Computed values

Task: estimate the DFT (r2SCAN) result for MgCdSe₂ (R3m, rhombohedral).
Answer: energy difference ΔE with respect to the P4̄m2 phase 1.76 meV per atom

Q: What does r2SCAN+rVV10 give for Zr₂VCrGe₂ (Immm, orthorhombic) (remark: doubtful: the cell and its end members may not have kept one structure)?
A: The energy of mixing ΔE_mix (reference states: ZrVGe and ZrCrGe, both in space group I4/mmm) is -83.60 meV per atom.

Task: estimate the DFT (r2SCAN) result for TiSi3C4 (P3m1) (+2.4% uniaxial strain along [0001]).
Answer: cell parameter a 3.117 Å, lattice constant c 10.65 Å, mass density 3.340 g/cm³, avg. NN distance rNN 1.917 Å, distance from carbon to the closest atom in its first coordination shell 1.900 Å and longest C–neighbour distance in the first coordination sphere 2.124 Å

Q: What does hybrid DFT (HSE06) give for MgHgSn₂As₃P (P1, triclinic) (+0.75% biaxial strain in the (001) plane)?
A: The volume is 27.4 Å³ per atom.